Calculated properties

RPBE ΔSCF on r²SCAN+rVV10 geometries predicts that a surface Mo atom (bonded to O and 10 Mo, and to N of the adsorbate; 1.1 Å below the adsorbate-free surface's top heavy atom; one of 2 alike) beside intact adsorbed NH2 on (110) surface of molybdenum with a 2×1 superstructure of oxygen in threefold hollows at half-monolayer coverage (coverage 0.89 per nm²) has a core-level Mo 3d5/2 binding energy (from the Fermi level, calibrated to one measured line) of 228.09 eV and a core-level Mo 3d5/2 binding-energy shift (relative to the substrate's own line) of 0.20 eV. r²SCAN ΔSCF on HSE06+D3(BJ) geometries gives the mean line of the regular Mo atoms inside the monolayer MoS2 in a stack of h-BN on monolayer MoS2 (remark: one small model of the interface) a core-level Mo 3d5/2 binding energy (from the valence band maximum of monolayer MoS2, calibrated to one measured line) of 228.47 eV. LAK ΔSCF on r²SCAN geometries gives a Mo atom (bonded to 1 H at 1.89 Å, 1 O at 2.14 Å and 6 Mo at 2.61 to 3.21 Å; bonded to the added H; in the electrode's outer plane) at interstitial H (1.1 Å outside the electrode's outer plane) in a stack of Mo(110)/a-Al2O3/Mo(110) MIM structure with 6.2 added oxygen atoms per nm² (remark: atoms' shifts narrowly missed their lab check; one small model of the interface; the stack has a lower, rebuilt form) a core-level Mo 3d5/2 binding energy (from the Fermi level, calibrated to one measured line) of 228.24 eV and a core-level Mo 3d binding-energy shift (relative to the mean line inside the electrode without the defect) of 0.13 eV. PBEsol ΔSCF on r²SCAN+rVV10 geometries gives a Mo atom (in C8H27MoN4; bonded to 4 N, and to O of the surface) of reacted Mo(NMe2)4 (turned into C8H27MoN4 (with H3 from the slab, on O)) on TiN(111) with a mixed O/OH termination (O:OH = 2:1) filling all sites of the next N layer (coverage 1.08 per nm²) (remark: its lab check passed, but had no case like this; an idealized termination; its calibration, in a metal, may not carry over; other products may be lower; less sure for a transition metal in a compound) a core-level Mo 3d5/2 binding energy (from the Fermi level, calibrated to one measured line) of 227.76 eV. HSE06 ΔSCF on r²SCAN+rVV10 geometries gives a Mo atom (in ClMoO2; bonded to 2 O and Cl, and to Si of the surface) of the adsorbed product of the step Si-H* + MoO2Cl2 → Si-MoO2Cl* + HCl on Si(110) with a full monolayer of H, one bound to each top Si atom (coverage 0.80 per nm²) (remark: its lab check passed, but had no case like this; its calibration, in a metal, may not carry over; the product may have lower forms; less sure, as electrons probably drifted into a level that the hole pulls down; less sure for a transition metal in a compound) a core-level Mo 3d5/2 binding energy (from the vacuum level of the adsorbate-free surface, calibrated to one measured line) of 236.07 eV. HSE06 ΔSCF on r²SCAN+rVV10 geometries predicts that a Mo atom (in Cl2H2MoO2; bonded to 2 O and 2 Cl, and to O of the surface) of the adsorbed product of the step O-MoCl3(OH)* + H2O → O-MoCl2(OH)2* + HCl (earlier: MoCl5 binds at O-H and loses Cl as HCl, then H2O replaces the grafted group's Cl with OH, releasing HCl) on hydroxylated α-cristobalite SiO2(101) (single silanols, 4.9 OH/nm²) (coverage 0.61 per nm²) (remark: its lab check passed, but had no case like this; its calibration, in a metal, may not carry over; the product may have lower forms; about the mean of a spin-split line; functionals disagree widely; less sure for a transition metal in a compound) has a core-level Mo 3d5/2 binding energy (from the vacuum level of the adsorbate-free surface, calibrated to one measured line) of 239.28 eV. PBEsol ΔSCF on r²SCAN+rVV10 geometries gives a Mo atom (in F6Mo; bonded to 6 F, and to O of the surface) of reacted MoF6 (turned into F6MoO (with O from the slab, on In and Zn)) on amorphous InGaZnO4 with 6.9 OH per nm² (coverage 0.86 per nm²) (remark: its lab check passed, but had no case like this; one small patch, and a learned potential made the glass; the surface is metastable, as it has a lower form; its calibration, in a metal, may not carry over; other products may be lower; less sure, as electrons probably drifted into a level that the hole pulls down; functionals disagree widely; less sure for a transition metal in a compound) a core-level Mo 3d5/2 binding energy (from the vacuum level of the adsorbate-free surface, calibrated to one measured line) of 238.42 eV. RPBE ΔSCF on r²SCAN+rVV10 geometries gives a Mo atom (in ClMoO2; bonded to 2 O and Cl, and to Cu of the surface) of the adsorbed product of the step MoO2Cl2 → MoO2Cl* + Cl* on bare (111)-oriented copper surface (coverage 1.14 per nm²) (remark: its lab check passed, but had no case like this; its calibration, in a metal, may not carry over; the product may have lower forms; less sure for a transition metal in a compound) a core-level Mo 3d5/2 binding energy (from the Fermi level, calibrated to one measured line) of 229.39 eV.